First-principles data

the reaction AlH2(EtCp)* → AlH2* + (EtCp)* on Al/Co-terminated CoAl(110) | r2SCAN+rVV10//rev-vdW-DF2 (remark: this method puts whole depositions too far uphill; the slab's lower magnetic state isn't used) | energy of reaction with all species adsorbed separately: 0.31 eV
reaction Cu(Me-amd)* + H* → Cu* + HMe-amd* on Al-terminated θ-CuAl2(001), HMe-amd: N,N'-dimethylacetamidine, Me-amd: N,N'-dimethylacetamidinate | RPBE//rev-vdW-DF2 (remark: this method puts whole depositions too far uphill; the surface itself rearranges) | energy of reaction with all species adsorbed separately: 0.34 eV
reaction Mo(CH2CHCH2)(Cp)* → Mo(CH2CHCH2)* + (Cp)* on Mo(321) | optB88-vdW//rev-vdW-DF2 (remark: this method puts whole depositions too far uphill) | energy of reaction with all species adsorbed separately: -0.38 eV
HCl decomposition (HCl* → Cl* + H*) over O-modified Ir(111) with 5.8 O adatoms per nm², cell cross-section 1.03 nm^2 | r2SCAN+rVV10//rev-vdW-DF2 (remark: not checked against measurements; an adsorbed state may be short-lived) | energy of reaction with all species adsorbed separately: -0.75 eV
CHC(O)O(a) → CO₂(a) + CH(a) on the ruthenium (101̄1) surface | rev-vdW-DF2 (remark: not checked against measurements) | energy of reaction with all species adsorbed separately: -1.01 eV
breakdown of CH₃CCH₂ already adsorbed on N/Ti-terminated TiN(100) into CH₃* and CH₂C* | RPBE//rev-vdW-DF2 (remark: not checked against measurements) | energy of reaction with all species adsorbed separately: 0.99 eV
a-HfO₂ (6.7 OH/nm²), reaction O-H* + HfCp(OMe)3 → O-Hf(OMe)3* + CpH (HfCp(OMe)3 = (cyclopentadienyl)trimethoxohafnium) at a full inhibitor layer of bis(dimethylamino)dimethylsilane (bound by SiMe2(NMe2)2 + H* → SiC4H12N* + C2H7N; 1.7 per nm²), less one molecule per cell,, simulation cell cross-section 1.19 nm² | ωB97M-V//r2SCAN+rVV10 (remark: not checked against measurements; one patch of a glass that a learned potential made) | energy change of reaction from isolated reactants to adsorbed products: -1.56 eV | ΔE_r for non-interacting reactants going to non-interacting products: -0.82 eV
bond scission of adsorbed BHCl that gives BH* and Cl* on copper (111) | r2SCAN+rVV10//rev-vdW-DF2 (remark: not checked against measurements) | energy of reaction with all species adsorbed separately: -0.12 eV
amorphous Al2O3 with 7.2 OH per nm², reaction O-H* + CoCp(CO)2 → O-Co(CO)2* + CpH (CoCp(CO)2 = dicarbonyl(cyclopentadienyl)cobalt), 1.11 nm² cell | optB88-vdW//r2SCAN+rVV10 (remark: not checked against measurements; one patch of a glass that a learned potential made; the slab has a lower form) | energy change of reaction from isolated reactants to adsorbed products: -0.43 eV | ΔE_r for non-interacting reactants going to non-interacting products: 0.05 eV | by-product desorption energy: 0.47 eV
reaction cyclo[CH(Si)CHCHCHCH]* → (Cp)* + Si* on Ru/Si-terminated CsCl-type RuSi(110) | rev-vdW-DF2 (remark: not checked against measurements) | energy of reaction with all species adsorbed separately: 0.34 eV
amorphous Si-O-C network in which 9% of the atoms are C and none are H (model stoichiometry Si₄₂C₁₀O₆₄), reaction Si-C + H2 → Si-H + H-C of one molecule with one Si-C bond, minimum encountered when sampling such bonds | PBE0-D3(BJ) on r2SCAN+rVV10 geometries (remark: the same calculation in r2SCAN+rVV10 missed its lab check on reaction energies; the glass is a bond-switching model) | ΔE_rxn (vs. free molecule + empty glass, negative = favourable): -1.39 eV
α-cristobalite SiO₂(101) surface with 4.9 Si-H groups per nm², reaction Si-H* + MoCl5 → Si-Cl* + MoHCl4, simulation cell cross-section 1.63 nm² | r2SCAN+rVV10 (remark: not checked against measurements) | energy change of reaction from isolated reactants to adsorbed products: -0.69 eV | ΔE_r for non-interacting reactants going to non-interacting products: -0.30 eV | by-product desorption energy: 0.39 eV